Simulation summary

Crystal; Space group; Method; Remark; Magnetic moment [μB/atom]
cubic Pa2CuSn6; Fm-3m; r2SCAN; -; 0.00
Rb2NaOsO6; Cc; r2SCAN; the magnetic order is undecided; 0.10
orthorhombic Li2CuP; Cmcm; HSE06; -; 0.00
tetragonal AgGaSi2P4; I-42m; HSEsol; -; 0.00